DFT results

When Ta$_3$Si (No. 86) is calculated with r2SCAN meta-GGA, the ratio of the second-greatest to the greatest of the three principal plasma energies is 0.89, the share of sunlight that a flat surface absorbs is 42 %, the transmittance of daylight through a film 10 nm thick is 20 %, the plasmonic quality −ε1/ε2 at 633 nm is 0.00, the reflectance at 633 nm is 54 % and the contrast of the reflectance between polarisations at 633 nm is 3 points.

We ran r2SCAN meta-GGA on Mo$_2$TaO$_6$ (No. 136) and found that its largest atomic moment is 1.02 μB, its magnetisation is 0.00 T and its lead of parallel spins over the best other order is -64 meV per magnetic atom.

We ran r2SCAN meta-GGA on Be4Te3Se (P-4m2) and found that its lattice thermal conductivity in its best direction at 300 K by the Boltzmann equation in r2SCAN is 44.35 W/(m K) and its rise in the lattice thermal conductivity in r2SCAN at 300 K with one isotope of each element is 37.98 %.

We ran DFT (PBEsol) on the (20-21) surface of β-Nb$_2$N and found that its surface energy is 2.9 J/m2.

When MoAlO$_3$ (No. 11) (temperature: 300) is calculated with HSE06 hybrid DFT (remark: without scattering by spins), the lattice thermal conductivity in its best direction at 300 K by the Boltzmann equation in HSE06 is 31.56 W/(m K), the mean lattice thermal conductivity with one isotope of each element at 300 K by the Boltzmann equation in HSE06 is 22.33 W/(m K), the lattice thermal conductivity along a at 300 K by the Boltzmann equation in HSE06 is 18.41 W/(m K), the lattice thermal conductivity along b at 300 K by the Boltzmann equation in HSE06 is 31.56 W/(m K) and the lattice thermal conductivity along c at 300 K by the Boltzmann equation in HSE06 is 14.10 W/(m K).

We ran r2SCAN meta-GGA on the (01-12) surface of Co$_8$TaTi$_3$ (No. 160) and found that its surface energy is 2.7 J/m2.

When rhombohedral LiSmSe2 (lithium samarium selenide) (R-3m) is calculated with DD-r²SCANH (remark: 4f levels left out), the calculated band gap is 2.6 eV.

We ran r²SCAN+rVV10 on C4H7AsO2S2 (P212121) and found that its calculated band gap is 3.7 eV.

When P$_8$Te$_3$ (No. 166) is calculated with r²SCAN+D4, the bulk modulus is 32 GPa.

We ran r²SCAN+rVV10 with the gap of HSE06, with independent particles on AlCdSbS (No. 31) and found that its film's extinction coefficient k at 633 nm is 0.04 and its film's refractive index n at 633 nm is 3.04.

We ran HSE06 hybrid DFT on high-temperature GeS$_2$ (carriers: electrons) and found that its least vertical distance from the electrons' band to the next, near its edge, in HSE06, up to 5 eV is 0.02 eV.

We ran r²SCAN+rVV10 on Ni$_2$Ti$_4$As$_3$ (No. 11) and found that its volume is 14 Å³/atom.